Computed values

r2SCAN predicts that KTe2O6 (C2/m, no. 12) has an O 2p orbital occupancy per atom of 5.0 and a mean energy of the filled oxygen 2p states measured from the valence band edge of -3.12 eV. r2SCAN shifted to the HSE06 gap gives NaTiIO6 (P-31c, no. 163) a n(E ⊥ c) at 589 nm of 2.03 and a refractive index for 589 nm light polarised parallel to the c-axis of 1.83. r2SCAN predicts that SrPtGa2Ge (Imm2, no. 44) has an absorptive part ε_2 of the interband dielectric function averaged from 800 to 2500 nm of 22. HSE06 predicts that cadmium phosphite (CdHPO3) (R-3, no. 148) has a computed E_g^dir of 5.58 eV and a computed band gap with SOC of 5.29 eV. r2SCAN gives Sr3Au3Al (C2/m, no. 12) a DOS(E_F) (with SOC) of 0.60 per eV per atom. r2SCAN+U predicts that TlInUCl6 (P-31c, no. 163) has an ab-plane hole mass of 1.2 m0 and a hole effective mass along c of 3.1 m0. r2SCAN+rVV10 predicts that arsenenic acid (HAsO3) (P21/c, no. 14) has a H-site V_zz of 3.31 ×10²¹ V/m², an EFG asymmetry parameter η at the H site of 0.11, a magnitude of e²qQ/h at the H site of 0.229 MHz, a highest nuclear quadrupole resonance frequency of hydrogen of 0.178 MHz, an As-site V_zz of 7.91 ×10²¹ V/m² and an EFG asymmetry parameter η at the As site of 0.51. r2SCAN gives the 99Ru Mössbauer resonance in InRuO4 (P21/c, no. 14) a Ru isomer shift δ (vs. Ru metal) of 0.04 mm/s, a quadrupolar coupling constant at the Ru nucleus of -0.57 mm/s, a Ru-site V_zz of -7.31 ×10²¹ V/m² and an EFG asymmetry parameter η at the Ru site of 0.33. r2SCAN+U predicts that Ag2MgFeF7 (Imma) has a hull distance of 2 meV/atom and a density ρ of 4.92 g/cm³. r2SCAN+rVV10 gives Tl2PmSmSe4 (P2/m, no. 10) an electron effective mass along b of 0.55 m0, a conduction-band effective mass along a of 0.56 m0 and an electron effective mass perpendicular to the ab plane of 5.3 m0. r2SCAN gives Ca2Ag6P5 (I4/mmm, no. 139) a CIE 1976 lightness of 66, a CIE 1976 a* coordinate of -1, a CIELAB b* of -4 and a colour coordinate C* (CIELAB) of 4. r2SCAN shifted to the HSE06 gap predicts that Ca2ZnRhO6 (P21/c, no. 14) has a n_∞ of 3.16, an optical dielectric constant of 9.97, an index of refraction at 589 nm of 2.74, a zero-frequency electronic birefringence Δn(0) of 0.111, a birefringence at 589 nm of 0.343 and an energy at which direct absorption first reaches 1 per micrometre of 1.49 eV.